| crystal | space group | functional | electronic permittivity by r2SCAN |
|---|---|---|---|
| Ca3PBr3 | Pm-3m | r2SCAN | 4.49 |